KCuH2 (C2/m), +1% uniaxial strain along [001] / PET-MAD-S 1.6+D3(BJ) (machine-learned potential) / strain energy Es: 0.209 meV atom⁻¹ / uniaxial tensile stress (negative in compression): 0.452 GPa
wurtzite CdO (P63mc), +3% biaxial strain in the (10-10) plane / LDA / strain energy Es: 6.399 meV atom⁻¹ / average of the two in-plane principal stresses (tension taken as positive): 2.282 GPa
orthorhombic AlSc2YN4 (Cmmm), +1.2% biaxial strain in the (010) plane / r2SCAN / strain energy Es: 3.248 meV atom⁻¹ / average of the two in-plane principal stresses (tension taken as positive): 3.862 GPa
rock-salt CdS (Fm-3m), +1.5% uniaxial strain along [001] / PET-OMAD-S (machine-learned potential) / strain energy Es: 1.425 meV atom⁻¹ / uniaxial tensile stress (negative in compression): 1.492 GPa
tetragonal AgPd3Hf2 (P4mm), +1% uniaxial strain along [001], other dimensions held / PET-OMat-S (machine-learned potential) / strain energy Es: 1.218 meV atom⁻¹ / uniaxial tensile stress (negative in compression): 2.174 GPa
tetragonal aluminium monoxycarbide (I-42d), +2% uniaxial strain along [100] / PET-OMAD-S (machine-learned potential) / strain energy Es: 1.352 meV atom⁻¹ / uniaxial tensile stress (negative in compression): 1.958 GPa
trigonal Ni3Ti2ZrSi3 (P3m1), +1.5% biaxial strain in the (0001) plane / MACE-MPA-0 (machine-learned potential) / strain energy Es: 5.471 meV atom⁻¹ / average of the two in-plane principal stresses (tension taken as positive): 3.812 GPa
tetragonal AgNaBeSiSe4 (I-4), -0.8% uniaxial strain along [110] / r2SCAN / strain energy Es: 0.117 meV atom⁻¹ / uniaxial tensile stress (negative in compression): -0.207 GPa
Cu2HgSnTe4 (I-42m), +2.25% biaxial strain in the (001) plane / SOGGA / strain energy Es: 4.626 meV atom⁻¹ / average of the two in-plane principal stresses (tension taken as positive): 1.151 GPa
triclinic MoNb2O8 (P1), +0.8% biaxial strain in the (001) plane / SevenNet-l3i5 (machine-learned potential) / strain energy Es: 1.014 meV atom⁻¹ / average of the two in-plane principal stresses (tension taken as positive): 1.345 GPa
monoclinic RbPBr6 (C2/m), -1.5% biaxial strain in the (001) plane / r2SCAN / strain energy Es: 0.713 meV atom⁻¹ / average of the two in-plane principal stresses (tension taken as positive): -0.228 GPa
cubic beryllium monoxide (F-43m), +1.5% biaxial strain in the (001) plane / WC / strain energy Es: 3.252 meV atom⁻¹ / average of the two in-plane principal stresses (tension taken as positive): 4.939 GPa
orthorhombic AgHSe (Aem2), +1% biaxial strain in the (100) plane / SCAN+rVV10 / strain energy Es: 0.217 meV atom⁻¹ / average of the two in-plane principal stresses (tension taken as positive): 0.232 GPa
cubic barium aluminum niobate (Fm-3m), +1.2% uniaxial strain along [111] / rMS-RPBEl / strain energy Es: 1.552 meV atom⁻¹ / uniaxial tensile stress (negative in compression): 3.457 GPa
orthorhombic silicon(IV) oxide (Ibam), -3.6% biaxial strain in the (010) plane / r²SCAN+D4 / strain energy Es: 11.31 meV atom⁻¹ / average of the two in-plane principal stresses (tension taken as positive): -4.220 GPa
rhombohedral Pb5S2Se2Te (R3m), +2% uniaxial strain along [0001], other dimensions held / r²SCAN+rVV10 / strain energy Es: 2.741 meV atom⁻¹ / uniaxial tensile stress (negative in compression): 1.467 GPa